formula, symmetry, system, method, result, measured
orthorhombic bismuth chromite, -, -, r2SCAN+U, shear modulus 88 GPa; Young's modulus 228 GPa, -
lanthanum silver titanium oxide LaAgTi₂O₆, #7, (10-2) slab, DFT-r2SCAN, surface energy 1.15 J/m2, -
Rh2WO6, P321, -, r2SCAN+U, shear modulus 98 GPa; Young's modulus 258 GPa, -
antiperovskite Sc₃AlC, -, -, DFT-r2SCAN, shear modulus 91 GPa; Young's modulus 212 GPa, -
Si3As11, Pm, -, DFT-HSE06, calculated least direct gap 1.03 eV; calculated band gap with spin-orbit coupling 0.90 eV, -
Pa2TlC, R-3m, -, "r2SCAN, intrinsic part, bands filled at 300 K", spin Hall conductivity in r2SCAN with the spin along its own flow 348 ħ/e S/cm; spin Hall conductivity in r2SCAN -57 ħ/e S/cm, -
potassium cobalt oxide K₂Co₂O₅, #64, -, r2SCAN+U+rVV10, shear modulus 13 GPa; Young's modulus 35 GPa, -
Cs₂SrSiS₄, #121, -, DFT-HSE06, calculated band gap 3.94 eV, -
NbSiO₄, #141, -, Boltzmann equation in r2SCAN, "share of the lattice thermal conductivity that is tunnelling between modes at 300 K by the Boltzmann equation in r2SCAN 2.00 %; mean width of the phonons, as a share of their frequency, in r2SCAN at 300 K 1.1 %", -
MgIn2SnP4, I-42m, "bands: hse06, direction: fastest, kelvin: 300, field: 100, length: 50", ensemble Monte Carlo (on r2SCAN's valleys corrected by HSE06), maximum drift velocity of electrons 2.04 10⁷ cm/s; field at which electrons reach 90% of their maximum velocity 13 kV/cm; field at the electrons' peak velocity 18 kV/cm; fall of the electrons' velocity between the field of its maximum and twice that field 33 %; drift velocity of electrons at 100 kV/cm 0.83 10⁷ cm/s; mean energy of electrons at 100 kV/cm 0.582 eV, -
GaAs (gallium(III) arsenide), -, -, HSE06+D3, "electronic permittivity 10.50; lowest optical vibration at Γ 280 cm⁻¹; highest vibration at Γ, with the longitudinal shift 303 cm⁻¹", electronic permittivity 10.91
CuSbTeSe, #156, -, DFT-HSE06, calculated band gap 1.05 eV, -